Computed values

According to PBE, tetragonal AlInN2 (P-4m2) has an arithmetic mean of the Voigt and Reuss shear moduli of 78.63 GPa, an isotropic Young's modulus in the Voigt–Reuss–Hill (VRH) scheme of 201.8 GPa, a ΔH_mix relative to InN (F-43m) and AlN (F-43m) of 63.12 meV/atom, a Poisson's ratio (Voigt–Reuss–Hill average) of 0.283, a longitudinal sound speed in the polycrystalline material of 6.955 km s⁻¹ and a polycrystalline shear wave velocity of 3.824 km s⁻¹. According to PET-OMat-S (machine-learned potential), orthorhombic IrO5W (Amm2) has an arithmetic mean of the Voigt and Reuss shear moduli of 85.81 GPa and an isotropic Young's modulus in the Voigt–Reuss–Hill (VRH) scheme of 224.2 GPa. At the PET-MAD-S 1.6 (machine-learned potential) level, rhombohedral Ga2In2P3Sb (R3m) shows an arithmetic mean of the Voigt and Reuss shear moduli of 30.82 GPa, an isotropic Young's modulus in the Voigt–Reuss–Hill (VRH) scheme of 79.04 GPa, an elastic modulus C11 of 99.58 GPa, an elastic modulus C12 of 38.56 GPa, an elastic modulus C13 of 35.28 GPa and an elastic modulus C33 of 130.3 GPa. At the PET-OMAD-S (machine-learned potential) level, orthorhombic Mo2O9W (Cmmm) shows an arithmetic mean of the Voigt and Reuss shear moduli of 105.2 GPa, an isotropic Young's modulus in the Voigt–Reuss–Hill (VRH) scheme of 261.4 GPa, a highest phonon frequency at q = 0 for the cell used in the calculation of 928.5 cm-1, a Poisson's ratio (Voigt–Reuss–Hill average) of 0.243, a longitudinal sound speed in the polycrystalline material of 8.024 km s⁻¹ and a polycrystalline shear wave velocity of 4.678 km s⁻¹. According to MACE-MPA-0 (machine-learned potential), monoclinic AlGaInO6Sc (Cm) has an arithmetic mean of the Voigt and Reuss shear moduli of 25.96 GPa, an isotropic Young's modulus in the Voigt–Reuss–Hill (VRH) scheme of 72.90 GPa, a highest phonon frequency at q = 0 for the cell used in the calculation of 707.8 cm-1, a Poisson's ratio (Voigt–Reuss–Hill average) of 0.404, a longitudinal sound speed in the polycrystalline material of 5.745 km s⁻¹ and a polycrystalline shear wave velocity of 2.306 km s⁻¹. According to SevenNet-l3i5 (machine-learned potential), HfW2GeO8 (Immm) (remark: doubtful: it relaxed to a cell whose proportions differ from the given one's by over 8%) has an arithmetic mean of the Voigt and Reuss shear moduli of 70.62 GPa, an isotropic Young's modulus in the Voigt–Reuss–Hill (VRH) scheme of 191.1 GPa and a highest phonon frequency at q = 0 for the cell used in the calculation of 786.1 cm-1. According to PET-MAD-S 1.6 (machine-learned potential), trigonal NTiW (P3m1) has an arithmetic mean of the Voigt and Reuss shear moduli of 89.64 GPa, an isotropic Young's modulus in the Voigt–Reuss–Hill (VRH) scheme of 242.2 GPa, an elastic modulus C11 of 442.3 GPa, an elastic modulus C12 of 180.2 GPa, an elastic modulus C13 of 198.7 GPa and an elastic modulus C33 of 395.6 GPa. According to PET-OMAD-S (machine-learned potential), Al7InSb7As (Cm) has an arithmetic mean of the Voigt and Reuss shear moduli of 27.79 GPa, an isotropic Young's modulus in the Voigt–Reuss–Hill (VRH) scheme of 70.52 GPa, a highest phonon frequency at q = 0 for the cell used in the calculation of 331.5 cm-1, a ΔH_mix relative to In8Sb7As (Fmm2) and Al8Sb7As (Fmm2) of 2.937 meV/atom, a Poisson's ratio (Voigt–Reuss–Hill average) of 0.269 and an empirical Vickers hardness estimate of 4.196 GPa. At the PET-OMat-S (machine-learned potential) level, monoclinic As4Au4Co4LaY (Pm) shows an arithmetic mean of the Voigt and Reuss shear moduli of 24.22 GPa, an isotropic Young's modulus in the Voigt–Reuss–Hill (VRH) scheme of 66.86 GPa and a highest phonon frequency at q = 0 for the cell used in the calculation of 250.5 cm-1. According to PBEsol, cubic Cl6CsInLiRb (F-43m) has an arithmetic mean of the Voigt and Reuss shear moduli of 13.30 GPa, an isotropic Young's modulus in the Voigt–Reuss–Hill (VRH) scheme of 33.77 GPa, a highest phonon frequency at q = 0 for the cell used in the calculation of 284.1 cm-1, a Poisson's ratio (Voigt–Reuss–Hill average) of 0.269, a longitudinal sound speed in the polycrystalline material of 3.468 km s⁻¹ and a polycrystalline shear wave velocity of 1.949 km s⁻¹. According to PBE, Sc2ZnGeO6 (R3) has an arithmetic mean of the Voigt and Reuss shear moduli of 65.89 GPa, an isotropic Young's modulus in the Voigt–Reuss–Hill (VRH) scheme of 164.5 GPa, an elastic modulus C11 of 282.9 GPa and an elastic modulus C12 of 124.2 GPa. According to SevenNet-l3i5 (machine-learned potential), monoclinic LiNa2O6Rh3 (C2/m) has an arithmetic mean of the Voigt and Reuss shear moduli of 47.94 GPa, an isotropic Young's modulus in the Voigt–Reuss–Hill (VRH) scheme of 128.2 GPa, a highest phonon frequency at q = 0 for the cell used in the calculation of 501.1 cm-1, a ΔH_mix relative to NaRhO2 (R-3m) and LiRhO2 (R-3m) of 14.46 meV/atom, a Poisson's ratio (Voigt–Reuss–Hill average) of 0.337 and a longitudinal sound speed in the polycrystalline material of 5.785 km s⁻¹. According to MACE-MPA-0 (machine-learned potential), monoclinic LaNbO8TaY (C2) has an arithmetic mean of the Voigt and Reuss shear moduli of 56.40 GPa, an isotropic Young's modulus in the Voigt–Reuss–Hill (VRH) scheme of 147.9 GPa, a highest phonon frequency at q = 0 for the cell used in the calculation of 770.9 cm-1, a ΔH_mix relative to LaYNb2O8 (C2) and LaYTa2O8 (C2) of 1.449 meV/atom, a Poisson's ratio (Voigt–Reuss–Hill average) of 0.311 and a longitudinal sound speed in the polycrystalline material of 5.634 km s⁻¹. At the PBEsol level, monoclinic Hg3S2Te2Zn (Cm) shows an arithmetic mean of the Voigt and Reuss shear moduli of 16.65 GPa, an isotropic Young's modulus in the Voigt–Reuss–Hill (VRH) scheme of 45.09 GPa, a highest phonon frequency at q = 0 for the cell used in the calculation of 267.0 cm-1, a Poisson's ratio (Voigt–Reuss–Hill average) of 0.354, a longitudinal sound speed in the polycrystalline material of 3.167 km s⁻¹ and a polycrystalline shear wave velocity of 1.506 km s⁻¹. According to MACE-MPA-0+D3(BJ) (machine-learned potential), trigonal BaO9Sr2Ti2Zr (P-3m1) has an arithmetic mean of the Voigt and Reuss shear moduli of 99.28 GPa, an isotropic Young's modulus in the Voigt–Reuss–Hill (VRH) scheme of 249.2 GPa, an elastic modulus C11 of 304.4 GPa, an elastic modulus C12 of 106.4 GPa, an elastic modulus C13 of 104.5 GPa and an elastic modulus C33 of 286.2 GPa. According to SevenNet-0 (machine-learned potential), monoclinic Hf3N6Ti2Zr (C2/m) has an arithmetic mean of the Voigt and Reuss shear moduli of 108.4 GPa, an isotropic Young's modulus in the Voigt–Reuss–Hill (VRH) scheme of 289.1 GPa, a Poisson's ratio (Voigt–Reuss–Hill average) of 0.334, a longitudinal sound speed in the polycrystalline material of 6.606 km s⁻¹, a polycrystalline shear wave velocity of 3.300 km s⁻¹ and a Debye characteristic temperature from elastic data of 492.4 K.